Calculated properties

| Formula | Space group | Case | Method | Result |
|---|---|---|---|---|
| Hf3NiCu2 | Cmmm | - | DFT (r2SCAN) | calculated electronic band gap 0.00 eV |
| Na2In2SnSe6 | C2/m | 119Sn Mössbauer parameters | r2SCAN+rVV10 | Sn isomer shift relative to CaSnO3 or SnO2 1.33 mm/s; Mössbauer quadrupole splitting of tin 0.42 mm/s; tin electric field gradient (Vzz) -5.07 ×10²¹ V/m²; η of the EFG at Sn 0.03 |